Compound  Space group  Theory  O quadrupolar coupling constant CQ (absolute value) [MHz]  Highest pure quadrupole resonance frequency of oxygen [MHz]  Nitrogen electric field gradient (Vzz) [×10²¹ V/m²]  Asymmetry parameter η of the N EFG tensor  N quadrupolar coupling constant CQ (absolute value) [MHz]  Highest pure quadrupole resonance frequency of nitrogen [MHz]
C15HF11N2O2  Cmc21  r2SCAN+rVV10  9.24  2.77  -9.65  0.20  4.77  3.81